Simulation summary

monoclinic TiSn9O20 in No. 12 by r²SCAN shifted to the HSE06 gap → refractive index at 589 nm (at 26° from c) 1.99, refractive index at 589 nm (along b) 2.00, refractive index at 589 nm (at 29° from a) 2.09